Simulation summary

| compound | symmetry | method | remark | result |
|---|---|---|---|---|
| Ba4TiIr2O12 | R-3m | r2SCAN | the magnetic order is undecided | largest atom-resolved magnetic moment 0.96 μ_B; saturation magnetization 0.00 T |
| CuSe4S2Br2(100) | P-1 | r²SCAN+rVV10 | - | surface energy γ 0.20 J m⁻² |